Calculated properties

Within r²SCAN+SOC, Sn_Ga in AuAg₄Ga (Amm2) (1 in 6) (remark: doubtful: it includes the strain energy of another functional's geometry) is found to have a ΔE_sub of 0.28 eV.
Ti_Ir in iridium dioxide (Pa-3) (1 in 16) was studied in BEEF-vdW (remark: doubtful: it includes the strain energy of another functional's geometry), where its ΔE_sub equals -6.51 eV.
Within PET-MAD-S 1.6 (machine-learned potential), Cd_In (site 1 of 2) in Pd₁₂In₃Sn (P4/mmm) (1 in 6) is found to have a ΔE_sub of 0.74 eV.
Within PET-MAD-S 1.6 (machine-learned potential), Al substituting for Zn (site 1 of 4) in BeZn7Te8 (Amm2) (1 in 14) is found to have a ΔE_sub of 0.30 eV.
F_C in Ti₂AlC MAX phase (1 in 8) was studied in r²SCAN+SOC (remark: doubtful: it includes the strain energy of another functional's geometry), where its ΔE_sub equals -1.19 eV.
Within GGA-PBEsol, P substituting for O (site 4 of 4) in β-Li3TaO4 (C2/c) (1 in 16) is found to have a ΔE_sub of 7.46 eV.
As substituting for S in RbEuS2 (R-3m) (1 in 14) was studied in r²SCAN, where its ΔE_sub equals 2.55 eV.
Ta_In in Cu3Au-type Pt₃In (1 in 8) was studied in r²SCAN, where its ΔE_sub equals -2.19 eV.
P substituting for Si (site 1 of 3) in Fe4TiSi3 (P4/mmm) (1 in 12) was studied in HSE, where its ΔE_sub equals 1.85 eV.
Au_Pd in Cs₂PdTe₂ (Pbam) (1 in 8) was studied in optPBE-vdW, where its ΔE_sub equals 0.69 eV.
Within DFT-LDA, S_Cl (next to 1 Mg and 2 Mn) in a sheet of Mg₂MnCl₆ (1 in 18) (remark: doubtful: it includes the strain energy of another functional's geometry) is found to have a ΔE_sub of 1.64 eV.
Within GGA-PBEsol, Pb substituting for Ge (4-fold site) in Ca2PtGe2 (C2/m) (1 in 12) is found to have a ΔE_sub of 0.80 eV.